DFT results

1. α-cristobalite SiO2(101) with 4.9 single silanols per nm², reaction O-InMe2* + N2O → O-InMe(OMe)* + N2 (oxidant's insertion; following O-H* + InMe3 → O-InMe2* + CH4; the grafted In is bonded to one O and one OH of the surface), 1.63 nm² cell: RPBE//r2SCAN+rVV10 (remark: not checked against measurements) E_act (adsorbed reactants → TS) 2.00 eV, transition-state energy relative to the separated reactants 2.15 eV, reverse barrier from the adsorbed products 4.41 eV, effective activation barrier E_eff (maximum height of any state above any preceding state, desorption included) 2.15 eV